Computed values

1. monoclinic CaIrNi (C2/m, #12): rVV10 density of states within about 0.4 eV of the Fermi energy 0.736 states/eV per atom
2. La2Ni3AlGe4 (P-4m2): r2SCAN density of states within about 0.4 eV of the Fermi energy 0.390 states/eV per atom
3. orthorhombic CuGaZr (Pnma, #62): PBEsol density of states within about 0.4 eV of the Fermi energy 0.695 states/eV per atom, polycrystalline shear modulus in the Voigt-Reuss-Hill approximation 72.94 GPa, Hill Young's modulus E_H 185.6 GPa, ν_H 0.273, polycrystalline longitudinal elastic wave velocity v_l 5.479 km s⁻¹, shear sound speed (polycrystalline) 3.063 km s⁻¹
4. orthorhombic NbNi2Rh (Pmmn, #59), Ru on the Rh site, 1/8 substitution: PBEsol density of states within about 0.4 eV of the Fermi energy 0.681 states/eV per atom
5. tetragonal CaSbSn2 (P4/mmm, #123), neutral Sn self-interstitial, supercell size: 32 atoms: PBEsol density of states within about 0.4 eV of the Fermi energy 0.456 states/eV per atom
6. Zr5N5O2 (C2/m), neutral N vacancy (5-fold site), 36-atom cell: WC (remark: doubtful: the average over energy may be far from the value at the Fermi level itself, and can even change the other way) density of states within about 0.4 eV of the Fermi energy 0.150 states/eV per atom
7. hexagonal InN3Zr4 (P63/mmc, #194): TM density of states within about 0.4 eV of the Fermi energy 0.286 states/eV per atom
8. NiAs-type SeTi (P63/mmc, #194), Zn on the Ti site, 1/18 substitution: rev-vdW-DF2 density of states within about 0.4 eV of the Fermi energy 0.772 states/eV per atom
9. Sc4MoAl3 (I4/mmm): PBEsol (remark: doubtful: the average over energy may be far from the value at the Fermi level itself, and can even change the other way) density of states within about 0.4 eV of the Fermi energy 0.687 states/eV per atom
10. Nb3CrC4 (Pm-3m): r2SCAN density of states within about 0.4 eV of the Fermi energy 0.329 states/eV per atom, spin polarization near E_F 6.11 %, max. atomic spin moment m_s 2.421 Bohr magnetons
11. trigonal AcCoO6Os (P312, #149): r2SCAN density of states within about 0.4 eV of the Fermi energy 0.299 states/eV per atom, spin polarization near E_F 97.54 %, max. atomic spin moment m_s 1.128 Bohr magnetons
12. tetragonal AuCu2Mg (I4/mmm, #139): LDA density of states within about 0.4 eV of the Fermi energy 0.299 states/eV per atom
13. tetragonal AgAl2Mn (P4/mmm, #123), neutral Mn vacancy, supercell size: 32 atoms: vdW-DF2 density of states within about 0.4 eV of the Fermi energy 0.448 states/eV per atom, spin polarization near E_F -19.95 %, M_tot per cell 14.32 Bohr magnetons, max. atomic spin moment m_s 2.370 Bohr magnetons
14. α-ThSi2-type CaSi2, La on the Ca site, 1/10 substitution: PBEsol density of states within about 0.4 eV of the Fermi energy 0.283 states/eV per atom
15. orthorhombic O3SrTc (Imma, #74), neutral O vacancy (6-fold site), supercell size: 30 atoms: HSE06 density of states within about 0.4 eV of the Fermi energy 0.383 states/eV per atom
16. BaAg2InSe4 (I-42m), neutral In vacancy, 32-atom cell: HSE06 density of states within about 0.4 eV of the Fermi energy 0.300 states/eV per atom
17. cubic Co2Nb (Fd-3m, #227), Mn on the Nb site, 1/8 substitution: AM05 density of states within about 0.4 eV of the Fermi energy 1.476 states/eV per atom, spin polarization near E_F -10.26 %, M_tot per cell 8.698 Bohr magnetons, max. atomic spin moment m_s 3.009 Bohr magnetons
18. tetragonal NbSbTa2 (P42/mmc, #131), neutral Nb antisite on the Ta site, supercell size: 32 atoms: MS-PBEl density of states within about 0.4 eV of the Fermi energy 0.570 states/eV per atom
19. hexagonal GePdTi (P-62m, #189), Sb on the Pd site, 1/9 substitution: HSE06 density of states within about 0.4 eV of the Fermi energy 0.456 states/eV per atom
20. tetragonal Al11HgNbTaTi2 (P4/mmm, #123): optB88-vdW density of states within about 0.4 eV of the Fermi energy 0.436 states/eV per atom
21. cubic AlMnNb6 (Pm-3, #200), Cr on the Mn site, 1/4 substitution: PBEsol density of states within about 0.4 eV of the Fermi energy 0.805 states/eV per atom
22. B2 RuSi, Pb on the Ru site, 1/16 substitution: r2SCAN density of states within about 0.4 eV of the Fermi energy 0.299 states/eV per atom
23. triclinic Sb2Se3Sn6Te (P-1, #2), neutral Sn vacancy (next to 3 Sb and 3 Se), supercell size: 36 atoms: r2SCAN (remark: doubtful: the cells may differ in a second way, such as a distortion that only some of them made, so their differences needn't come from the stated change) density of states within about 0.4 eV of the Fermi energy 0.409 states/eV per atom
24. hexagonal Ag6CaY2 (P6/mmm, #191), neutral Y vacancy, supercell size: 27 atoms: PBEsol density of states within about 0.4 eV of the Fermi energy 0.540 states/eV per atom